Compound, Symmetry, System, Functional, Remark, Result
(2×2)-O_fcc/Ir(111) at θ_O = 0.25, -, "surface Ir atom (bonded to H and 9 Ir, and to C of the adsorbate; 1.2 Å below the adsorbate-free surface's top heavy atom) beside intact adsorbed CH2, surface coverage 0.98 nm⁻²", PBEsol ΔSCF on r2SCAN+rVV10 geometries, "partly dissociated, with a bond stretched by over 18%; at best metastable, as a reacted form is lower", "core-level Ir 4f7/2 binding energy (from the Fermi level, calibrated to one measured line) 60.56 eV; core-level Ir 4f7/2 binding-energy shift (relative to the substrate's own line) -0.25 eV"
Si–N bond cleavage in Si(OH)₃-NHSi(CH₃)₃ (a cluster model of SiCN) by OH⁻ in aqueous solution, -, "3 additional explicit water molecules, 1 M etchant, associative mechanism", B3LYP-D4/C-PCM, this method missed its lab check; ωB97M-V's Si-N barriers are far below those from measured etch rates, Gibbs energy rise at 25 °C (between the two points that set ωB97M-V's barrier) 75.9 kJ/mol
"loss of one F atom from adsorbed Al(C₂H₅)₃F to the Al/Rh-terminated RhAl(110) surface, leaving Al(C₂H₅)₃* and F*", -, -, rev-vdW-DF2, this method missed its lab check; a bond is so stretched that an adsorbate may be little more than its pieces; the top lies below the separated reactants or products, activation barrier from the adsorbed reactant 0.47 eV
a-Al₂O₃ with a surface OH coverage of 7.2 per nm², -, "MoO2Cl2 adsorbed on a full inhibitor layer of 1-octanethiol (bound by OctSH + OH* → C8H17S* + H2O; 4.5 per nm²), less one molecule per cell,, in-plane cell area 1.11 nm²", transition-state theory on HSE06-D3(BJ)//r2SCAN+rVV10, not checked against measurements; one patch of a glass that a learned potential made; the slab has a lower form; with estimated vibrations, Arrhenius activation energy of molecular desorption (400 °C) 1.18 eV; log10 of the rate constant of molecular desorption in s⁻¹ (250 °C) 5.9; log10 of the rate constant of molecular desorption in s⁻¹ (400 °C) 8.4; log10 of the rate constant of molecular desorption in s⁻¹ (550 °C) 10.0
amorphous indium gallium zinc oxide with an atomic ratio of In:Ga:Zn = 1:1:2, -, "Ga atom (neighbours O at 1.81, 1.86 and 1.87 Å; nearest metal Ga at 2.88 Å; 1.53 Å from the defect) with the most spin in its sphere at an O vacancy (charge +1; the missing O was bonded to 2 Ga and 1 Zn; nearest metals Ga at 1.5 Å, Ga at 1.8 Å, Zn at 2.0 Å, In at 3.2 Å and Zn at 3.2 Å)", HSE06 on r2SCAN geometries, not checked against measurements; a learned potential made the glass; the structure isn't a minimum in HSE06; this method's Ga and In couplings were 30 to 70% too small in two measured radicals; the isotropic part lacks core polarization; this form is never the stable one in HSE06, isotropic ⁶⁹Ga hyperfine coupling 1188 MHz; principal ⁶⁹Ga hyperfine value (smallest in size) 1115 MHz; principal ⁶⁹Ga hyperfine value (middle in size) 1116 MHz; principal ⁶⁹Ga hyperfine value (largest in size) 1331 MHz
isolated Hg⁰–Hg⁰ atom pair, -, "head-on approach along the lowest potential curve found, at the stated c.m. energy", scalar-relativistic Hartree-Fock, not checked against measurements, distance of closest approach (at 1000 eV) 0.805 Å; distance of closest approach (at 3000 eV) 0.603 Å
reaction CoHCl(g) → CoCl(g) + H(g), -, -, PBE0-D3(BJ)//ωB97X-D3(BJ), not checked against measurements, bond dissociation energy at 0 K 2.65 eV
lanthanum-doped wurtzite Al₀.₈₃Sc₀.₁₇N (16.7% of cation sites), -, "unstressed single-domain crystal, disorder represented by a single Al₃₂Sc₈La₈N₄₈ quasirandom cell", PBEsol, not checked against measurements, elastic constant C11 219 GPa; elastic constant C12 130 GPa; elastic constant C13 109 GPa; elastic constant C33 208 GPa; elastic constant C44 60 GPa
gas-phase reaction Ru(C2H5)Cp(CO)2 + Si(NH2)4 → Ru(NHSi(NH2)3)Cp(CO)2 + C2H6, -, second reactant: a molecular model of an amino group; surface modeled: silicon nitride, ωB97X-D3(BJ), -, Ru-N distance (new bond in the first product) 2.07 Å; Ru-N Mayer bond order (new bond in the first product) 0.75; Hirshfeld charge on the Ru in the first product 0.39 e; H-C distance (new bond in the second product) 1.10 Å; H-C Mayer bond order (new bond in the second product) 0.98
gaseous ZrCp2(NEtMe)2, -, -, PBE0-D3(BJ), -, shortest Zr-C distance (centre to ligand) 2.536 Å; longest Zr-C distance (centre to ligand) 2.585 Å; Zr-N distance (centre to ligand) 2.089 Å; intrinsic atomic orbital charge on the central Zr 1.31 e; Bader charge on the central Zr 2.23 e
the reaction Al(acac)* → Al* + acac* on Ru(10-11), -, acac: acetylacetonate, rev-vdW-DF2, "the barrier may be too low, as DFT didn't follow the whole path", Al-O distance in the transition state (breaking bond) 3.23 Å; magnitude of the transition state's imaginary frequency (rigid slab) 45 cm-1; net Bader charge on the adsorbate in the transition state -0.15 e; zero-point correction to the forward barrier -0.06 eV
the asymmetric 61.9° grain boundary (1 -5 5)/(-7 -1 1) (Σ17) in fcc Rh, -, -, RPBE, not checked against measurements, grain boundary energy 0.96 J/m²
"Mo(CO)₅ + H₂O → MoH(OH)(CO)₅ (gas phase, oxidative addition)", -, -, transition-state theory with Eckart tunneling on ωB97M-V//ωB97X-D3(BJ), this method missed its lab check on rates; may be far slower at low pressure, "log10 of the reaction probability per collision (100 °C, high-pressure limit) -17.9; log10 of the reaction probability per collision (200 °C, high-pressure limit) -14.9; log10 of the reaction probability per collision (300 °C, high-pressure limit) -12.9; log10 of the reaction probability per collision (400 °C, high-pressure limit) -11.4"
diffusion of the Co self-interstitial along the Σ3 (112)[1-10] symmetric tilt grain boundary in fluorite CoSi2, -, -, PBEsol, not checked against measurements; not relaxed in its magnetic state, segregation energy from the same defect in bulk CoSi2 (negative if bound) -0.35 eV
the gas-phase reaction YI → Y + I, -, -, r2SCAN-D4//PBE0-D3(BJ), not checked against measurements, bond dissociation enthalpy at 298 K 355.4 kJ/mol
Fe_Mo–V_S complex in free-standing monolayer 2H-MoS₂, -, -, HSE06, "a hybrid suits the metal reservoir poorly; a lower bound, as the guest's own compounds aren't counted; not checked against measurements", "formation energy when neutral (Mo-rich, with Fe from bcc Fe) 3.96 eV; formation energy when neutral (S-rich, with Fe from bcc Fe) 2.50 eV"
the aqueous equilibrium [TaO(OH)3(H2O)2] ⇌ [TaO(OH)4(H2O)]⁻ + H⁺, -, -, PBE0-D3(BJ)/SMD//B3LYP-D4 with 12 explicit outer waters, the same calculation in ωB97M-V/SMD missed its lab check; the method's mean absolute error on like measurements is 2.2 log units, pKa at 25 °C 6.8
anatase TiO₂ with 4 Ti replaced by Zr in a supercell of 8 formula units, -, "single quasirandom P21 supercell at zero stress, a ≤ b along the ideal anatase axes, single-domain state at 0 K with strain held fixed", r2SCAN+rVV10 with PBEsol's Born charges and ε∞, "this method missed its lab check; functionals disagree on how polar it is; the cell is polar, so this may be a frozen ferroelectric's response", mean static permittivity 39.6; static permittivity along a 47.4; static permittivity along b 47.4; static permittivity along c 24.0
zinc-blende SiGe, #216, "Cᵢ defect, an ordered alloy, charge 0, C2v symmetry, local vibrational mode: the highest of 3", r2SCAN, -, isotope shift of the harmonic wavenumber (¹³C in place of ¹²C at the defect's C) -31.7 cm-1
amorphous indium gallium zinc oxide with an atomic ratio of In:Ga:Zn = 4:2:3, -, "Zn atom (bonded to 3 O; 2.62 Å from the defect) at interstitial H (charge -1; as a hydroxyl; nearest metals Zn at 2.6 Å, In at 2.6 Å, In at 2.7 Å, Ga at 2.8 Å and Ga at 3.1 Å)", LAK on r2SCAN geometries, "such values missed their lab check; a learned potential made the glass; it may ionize in a larger cell; metals trap two of the electrons, and in HSE06 such forms are almost never as stable as charge +1", quadrupole coupling C_Q of ⁶⁷Zn 24.1 MHz
amorphous phase of As₂Se₃, -, "reaction As-As + H2O → As-OH + H-As of one molecule with one As-As bond, at one 2.48 Å bond picked as typical, with the attacked As bonded to 2 Se and 1 As, and the leaving As to 2 Se and 1 As at angles of 87° and 88° to the bond", PBE0-D3(BJ) on r2SCAN+rVV10 geometries, a learned potential made the glass, "calculated gap of the cell at Γ (before the molecule comes) 2.72 eV; calculated gap of the cell at Γ (with the molecule beside it, before it reacts) 2.73 eV; calculated gap of the cell at Γ (at the transition state) 2.38 eV; calculated gap of the cell at Γ (in the product) 2.71 eV"
Mg on W's site in free-standing monolayer 2H-WS2, -, -, HSE06, "the spin is unsure; such sites, shapes and spins missed their lab check", net spin moment (charge 0) 2 μB
H₃PO₄-mediated Si–N bond hydrolysis in Si(OH)₃–NHBH₂ (SiBN cluster model) in water, -, "explicit solvation by 3 extra waters, 1 molar etchant, direct channel, not via an adduct", ωB97M-V/SMD//B3LYP-D4, this method missed its lab check, electronic energy of the reactant complex relative to the separated reactants -46.5 kJ/mol; electronic energy of the transition state relative to the separated reactants (Si-O forms and Si-N breaks) 26.7 kJ/mol; electronic energy of the product complex relative to the separated reactants -77.8 kJ/mol
gaseous CHBr2, -, name: dibromomethyl radical, ωB97M-V//ωB97X-D3(BJ), -, C 2p share of the extra electron's orbital in the relaxed anion 49 %; Br 4p share of the extra electron's orbital in the relaxed anion 30 %; C 2s share of the extra electron's orbital in the relaxed anion 17 %; root-mean-square radius of the extra electron's orbital in the relaxed anion 1.8 Å